DFT results

Q: What does r2SCAN+rVV10 give for the reaction Hf(OtBu)4 → C16H35HfO4* + H* (by C-H scission; Hf(OtBu)4 = tetrakis(tert-butoxo)hafnium) at a full inhibitor layer of butanethiol (bound by BuSH → C4H9S* + ½ H2; 6.1 per nm²), less one molecule per cell, on bare Cu(111) (1.48 nm² cell) (remark: not checked against measurements; a surface atom is drawn up, over an unknown barrier)?
A: The reaction energy with the products still adsorbed, referenced to the separated reactants is 1.21 eV.

Q: What does r2SCAN+rVV10//rev-vdW-DF2 give for the (111) surface plane of copper dialuminide (space group I4/mcm, tetragonal) (outer planes as cut: Al2/Al/Cu2/Al at depths of 0.0/0.6/0.8/1.0 Å, axes: 6.0 × 6.0 × 4.9 Å) (remark: not checked against measurements; in this method the crystal is unstable against its neighbouring phases)?
A: The γ$_{surf}$ (at mid-range chemical potentials) is 1.5 J/m2.

Task: estimate the DFT-LDA result for (Zn, Nb)-codoped w-GaN with Zn on 8.33% and Nb on 4.17% of cation sites (unstressed, disorder represented by a single Ga$_{42}$Zn$_4$Nb$_2$N$_{48}$ quasirandom cell) (remark: not checked against measurements).
Answer: √(C$_{33}$^D/ρ) 7.80 km s⁻¹

Task: estimate the PBE0-D3(BJ)//ωB97X-D3(BJ) result for OH⁻ formation from gaseous SiO(OH) by electron-induced ion-pair dissociation, leaving SiO⁺ (remark: not checked against measurements).
Answer: thermodynamic threshold (T = 0 K) 12.53 eV